Computed values

| compound | case | theory | remark | +1/0 CTL relative to the Si0.75Ge0.25 VBM [eV] |
|---|---|---|---|---|
| H_i near the SiO2/Si0.75Ge0.25(110) interface, Si0.75Ge0.25 strained to Si | in the Si0.75Ge0.25, 9.4 Å from interface 2, relaxed at charge +1 with bonds to 1 Ge + 1 Si and at charge -1 with bonds to 1 Si | r2SCAN meta-GGA | one site in one model; a metastable level in HSE06; includes a wider rearrangement of the stack; the same calculation in HSE06 missed its lab check | 0.44 |